Calculated properties

Formula & System & Functional & Remark & Result \\
\hline
gas-phase reaction Ru(C6H6)(dmbd) → Ru(dmbd) + C6H6 & dmbd: 2,3-dimethylbutadiene & a collision-limit estimate on CCSD(T)//PBE0-D3(BJ) & not checked against measurements & log10 of an upper bound on the high-pressure rate constant in s⁻¹ at 200 °C -17.1; log10 of an upper bound on the high-pressure rate constant in s⁻¹ at 300 °C -10.8; log10 of an upper bound on the high-pressure rate constant in s⁻¹ at 400 °C -6.4 \\
gas-phase reaction GaH2(SMe) → GaH2 + SMe & - & a collision-limit estimate on CCSD(T)//PBE0-D3(BJ) & not checked against measurements & log10 of an upper bound on the high-pressure rate constant in s⁻¹ at 200 °C -20.8; log10 of an upper bound on the high-pressure rate constant in s⁻¹ at 300 °C -14.1; log10 of an upper bound on the high-pressure rate constant in s⁻¹ at 400 °C -9.3 \\
the gas-phase reaction La(EtCp)3 → La(EtCp)2 + EtCp & - & a collision-limit estimate on r²SCAN-D4//PBE0-D3(BJ) & not checked against measurements & log10 of an upper bound on the high-pressure rate constant in s⁻¹ at 200 °C -22.4; log10 of an upper bound on the high-pressure rate constant in s⁻¹ at 300 °C -14.8; log10 of an upper bound on the high-pressure rate constant in s⁻¹ at 400 °C -9.4 \\
gas-phase reaction IrF5 → IrF4 + F & - & a collision-limit estimate on ωB97M(2)//PBE0-D3(BJ) & not checked against measurements & log10 of an upper bound on the high-pressure rate constant in s⁻¹ at 200 °C -3.7; log10 of an upper bound on the high-pressure rate constant in s⁻¹ at 300 °C -0.2; log10 of an upper bound on the high-pressure rate constant in s⁻¹ at 400 °C 2.2 \\
the gas-phase reaction MnCp(CO)2(CNMe) → MnCp(CO)2 + CNMe & CNMe: methyl isocyanide & a collision-limit estimate on ωB97M-V//PBE0-D3(BJ) & not checked against measurements; unsure, as CCSD(T) disagrees; a ground state's spin is unsure & log10 of an upper bound on the high-pressure rate constant in s⁻¹ at 200 °C -0.2; log10 of an upper bound on the high-pressure rate constant in s⁻¹ at 300 °C 3.2; log10 of an upper bound on the high-pressure rate constant in s⁻¹ at 400 °C 5.6 \\
gas-phase reaction Ge(tfac)2 → Ge(tfac) + tfac & tfac: trifluoroacetylacetonato & a collision-limit estimate on r²SCAN-D4//PBE0-D3(BJ) & not checked against measurements & log10 of an upper bound on the high-pressure rate constant in s⁻¹ at 200 °C -14.7; log10 of an upper bound on the high-pressure rate constant in s⁻¹ at 300 °C -8.4; log10 of an upper bound on the high-pressure rate constant in s⁻¹ at 400 °C -4.0 \\
gas-phase reaction HfCl3(NHMe) → HfCl3 + NHMe & - & a collision-limit estimate on PBE0-D3(BJ) & not checked against measurements & log10 of an upper bound on the high-pressure rate constant in s⁻¹ at 200 °C -26.5; log10 of an upper bound on the high-pressure rate constant in s⁻¹ at 300 °C -18.7; log10 of an upper bound on the high-pressure rate constant in s⁻¹ at 400 °C -13.2 \\
gas-phase reaction BiH2(OEt) → BiH2 + OEt & - & a collision-limit estimate on ωB97M-V//PBE0-D3(BJ) & not checked against measurements & log10 of an upper bound on the high-pressure rate constant in s⁻¹ at 200 °C -5.7; log10 of an upper bound on the high-pressure rate constant in s⁻¹ at 300 °C -1.4; log10 of an upper bound on the high-pressure rate constant in s⁻¹ at 400 °C 1.6 \\
the gas-phase reaction MoCl5(NCO) → MoCl5 + NCO & - & a collision-limit estimate on ωB97M(2)//PBE0-D3(BJ) & not checked against measurements & log10 of an upper bound on the high-pressure rate constant in s⁻¹ at 200 °C 0.2; log10 of an upper bound on the high-pressure rate constant in s⁻¹ at 300 °C 3.5; log10 of an upper bound on the high-pressure rate constant in s⁻¹ at 400 °C 5.8 \\
gas-phase reaction AlH3(SMe2) → AlH3 + Me2S & - & a collision-limit estimate on CCSD(T)//PBE0-D3(BJ) & not checked against measurements & log10 of an upper bound on the high-pressure rate constant in s⁻¹ at 200 °C 7.3; log10 of an upper bound on the high-pressure rate constant in s⁻¹ at 300 °C 8.9; log10 of an upper bound on the high-pressure rate constant in s⁻¹ at 400 °C 10.0 \\
gas-phase reaction InH2(OEt) → InH2 + OEt & - & a collision-limit estimate on r²SCAN-D4//PBE0-D3(BJ) & not checked against measurements & log10 of an upper bound on the high-pressure rate constant in s⁻¹ at 200 °C -15.4; log10 of an upper bound on the high-pressure rate constant in s⁻¹ at 300 °C -9.5; log10 of an upper bound on the high-pressure rate constant in s⁻¹ at 400 °C -5.4 \\
gas-phase reaction SiMe(NMe2)3 → Si(NMe2)3 + Me & - & a collision-limit estimate on r²SCAN-D4//PBE0-D3(BJ) & not checked against measurements & log10 of an upper bound on the high-pressure rate constant in s⁻¹ at 200 °C -19.5; log10 of an upper bound on the high-pressure rate constant in s⁻¹ at 300 °C -12.8; log10 of an upper bound on the high-pressure rate constant in s⁻¹ at 400 °C -8.0 \\
gas-phase reaction BiHCl2 → BiCl2 + H & - & a collision-limit estimate on ωB97M(2)//PBE0-D3(BJ) & not checked against measurements & log10 of an upper bound on the high-pressure rate constant in s⁻¹ at 200 °C -8.1; log10 of an upper bound on the high-pressure rate constant in s⁻¹ at 300 °C -3.9; log10 of an upper bound on the high-pressure rate constant in s⁻¹ at 400 °C -0.9 \\
gas-phase reaction BMe2(NC4H8) → BMe2 + NC4H8 & NC4H8: pyrrolidino & a collision-limit estimate on PBE0-D3(BJ) & not checked against measurements & log10 of an upper bound on the high-pressure rate constant in s⁻¹ at 200 °C -34.6; log10 of an upper bound on the high-pressure rate constant in s⁻¹ at 300 °C -25.0; log10 of an upper bound on the high-pressure rate constant in s⁻¹ at 400 °C -18.2 \\
gas-phase reaction Al2Me6 → 2 AlMe3 & - & a collision-limit estimate on PBE0-D3(BJ) & not checked against measurements & log10 of an upper bound on the high-pressure rate constant in s⁻¹ at 200 °C 9.0; log10 of an upper bound on the high-pressure rate constant in s⁻¹ at 300 °C 10.7; log10 of an upper bound on the high-pressure rate constant in s⁻¹ at 400 °C 11.8 \\
the gas-phase reaction GaCl2(Me-amd) → GaCl(Me-amd) + Cl & Me-amd: N,N'-dimethylacetamidinato & a collision-limit estimate on ωB97M(2)//PBE0-D3(BJ) & not checked against measurements & log10 of an upper bound on the high-pressure rate constant in s⁻¹ at 200 °C -31.7; log10 of an upper bound on the high-pressure rate constant in s⁻¹ at 300 °C -23.2; log10 of an upper bound on the high-pressure rate constant in s⁻¹ at 400 °C -17.2 \\
the gas-phase reaction In(NMe2)2(OiPr) → In(NMe2)(OiPr) + NMe2 & - & a collision-limit estimate on ωB97M-V//PBE0-D3(BJ) & not checked against measurements & log10 of an upper bound on the high-pressure rate constant in s⁻¹ at 200 °C -5.3; log10 of an upper bound on the high-pressure rate constant in s⁻¹ at 300 °C -0.9; log10 of an upper bound on the high-pressure rate constant in s⁻¹ at 400 °C 2.2 \\
gas-phase reaction CoCp(CO)(PH3) → CoCp(CO) + PH3 & - & a collision-limit estimate on ωB97M-V//PBE0-D3(BJ) & not checked against measurements; unsure, as CCSD(T) disagrees & log10 of an upper bound on the high-pressure rate constant in s⁻¹ at 200 °C 10.6; log10 of an upper bound on the high-pressure rate constant in s⁻¹ at 300 °C 12.0; log10 of an upper bound on the high-pressure rate constant in s⁻¹ at 400 °C 12.9 \\
gas-phase reaction ScCl3(NH2Me) → ScCl3 + MeNH2 & - & a collision-limit estimate on ωB97M(2)//PBE0-D3(BJ) & not checked against measurements & log10 of an upper bound on the high-pressure rate constant in s⁻¹ at 200 °C -1.1; log10 of an upper bound on the high-pressure rate constant in s⁻¹ at 300 °C 2.2; log10 of an upper bound on the high-pressure rate constant in s⁻¹ at 400 °C 4.5 \\
the gas-phase reaction MoO2(NEt2)2 → MoO2(NEt2) + NEt2 & - & a collision-limit estimate on r²SCAN-D4//PBE0-D3(BJ) & not checked against measurements & log10 of an upper bound on the high-pressure rate constant in s⁻¹ at 200 °C -14.0; log10 of an upper bound on the high-pressure rate constant in s⁻¹ at 300 °C -7.9; log10 of an upper bound on the high-pressure rate constant in s⁻¹ at 400 °C -3.6 \\
the gas-phase reaction SiF4(NH2Me) → SiF4 + MeNH2 & - & a collision-limit estimate on r²SCAN-D4//PBE0-D3(BJ) & not checked against measurements & log10 of an upper bound on the high-pressure rate constant in s⁻¹ at 200 °C 12.0; log10 of an upper bound on the high-pressure rate constant in s⁻¹ at 300 °C 13.0 \\
gas-phase reaction BiH2(NEt2) → BiH2 + NEt2 & - & a collision-limit estimate on PBE0-D3(BJ) & not checked against measurements & log10 of an upper bound on the high-pressure rate constant in s⁻¹ at 200 °C 2.2; log10 of an upper bound on the high-pressure rate constant in s⁻¹ at 300 °C 5.0; log10 of an upper bound on the high-pressure rate constant in s⁻¹ at 400 °C 7.0 \\
gas-phase reaction TiCl(NMe2)3 → TiCl(NMe2)2 + NMe2 & - & a collision-limit estimate on PBE0-D3(BJ) & not checked against measurements & log10 of an upper bound on the high-pressure rate constant in s⁻¹ at 200 °C -14.1; log10 of an upper bound on the high-pressure rate constant in s⁻¹ at 300 °C -8.1; log10 of an upper bound on the high-pressure rate constant in s⁻¹ at 400 °C -3.9 \\
gas-phase reaction PMe2(OtBu) → PMe2 + OtBu & - & a collision-limit estimate on PBE0-D3(BJ) & not checked against measurements & log10 of an upper bound on the high-pressure rate constant in s⁻¹ at 200 °C -17.4; log10 of an upper bound on the high-pressure rate constant in s⁻¹ at 300 °C -10.9; log10 of an upper bound on the high-pressure rate constant in s⁻¹ at 400 °C -6.3 \\
gas-phase reaction Sn(iPr-fmd)2 → Sn(iPr-fmd) + iPr-fmd & iPr-fmd: N,N'-diisopropylformamidinato & a collision-limit estimate on PBE0-D3(BJ) & not checked against measurements & log10 of an upper bound on the high-pressure rate constant in s⁻¹ at 200 °C -11.0; log10 of an upper bound on the high-pressure rate constant in s⁻¹ at 300 °C -5.4; log10 of an upper bound on the high-pressure rate constant in s⁻¹ at 400 °C -1.4 \\
gas-phase reaction GeMe3(iPr-amd) → GeMe3 + iPr-amd & iPr-amd: N,N'-diisopropylacetamidinato & a collision-limit estimate on ωB97M(2)//PBE0-D3(BJ) & not checked against measurements & log10 of an upper bound on the high-pressure rate constant in s⁻¹ at 200 °C -15.3; log10 of an upper bound on the high-pressure rate constant in s⁻¹ at 300 °C -9.0; log10 of an upper bound on the high-pressure rate constant in s⁻¹ at 400 °C -4.6 \\
gas-phase reaction AsMe3 → AsMe2 + Me & - & a collision-limit estimate on ωB97M(2)//PBE0-D3(BJ) & not checked against measurements & log10 of an upper bound on the high-pressure rate constant in s⁻¹ at 200 °C -12.0; log10 of an upper bound on the high-pressure rate constant in s⁻¹ at 300 °C -6.7; log10 of an upper bound on the high-pressure rate constant in s⁻¹ at 400 °C -2.9 \\
gas-phase reaction PMe2Et → PMe2 + Et & - & a collision-limit estimate on CCSD(T)//PBE0-D3(BJ) & not checked against measurements & log10 of an upper bound on the high-pressure rate constant in s⁻¹ at 200 °C -13.0; log10 of an upper bound on the high-pressure rate constant in s⁻¹ at 300 °C -7.3; log10 of an upper bound on the high-pressure rate constant in s⁻¹ at 400 °C -3.3 \\
gas-phase reaction SnMe3(SMe) → SnMe3 + SMe & - & a collision-limit estimate on PBE0-D3(BJ) & not checked against measurements & log10 of an upper bound on the high-pressure rate constant in s⁻¹ at 200 °C -14.2; log10 of an upper bound on the high-pressure rate constant in s⁻¹ at 300 °C -8.5; log10 of an upper bound on the high-pressure rate constant in s⁻¹ at 400 °C -4.5 \\
gas-phase reaction B(nBu)Cl2 → BCl2 + nBu & - & a collision-limit estimate on r²SCAN-D4//PBE0-D3(BJ) & not checked against measurements & log10 of an upper bound on the high-pressure rate constant in s⁻¹ at 200 °C -23.5; log10 of an upper bound on the high-pressure rate constant in s⁻¹ at 300 °C -15.9; log10 of an upper bound on the high-pressure rate constant in s⁻¹ at 400 °C -10.6 \\
gas-phase reaction Zr(NMe2)3(OH) → Zr(NMe2)3 + OH & - & a collision-limit estimate on r²SCAN-D4//PBE0-D3(BJ) & not checked against measurements & log10 of an upper bound on the high-pressure rate constant in s⁻¹ at 200 °C -40.2; log10 of an upper bound on the high-pressure rate constant in s⁻¹ at 300 °C -30.4; log10 of an upper bound on the high-pressure rate constant in s⁻¹ at 400 °C -23.4 \\
gas-phase reaction TiCl2(NMe2)2 → TiCl2(NMe2) + NMe2 & - & a collision-limit estimate on CCSD(T)//PBE0-D3(BJ) & not checked against measurements & log10 of an upper bound on the high-pressure rate constant in s⁻¹ at 200 °C -17.0; log10 of an upper bound on the high-pressure rate constant in s⁻¹ at 300 °C -10.7; log10 of an upper bound on the high-pressure rate constant in s⁻¹ at 400 °C -6.2 \\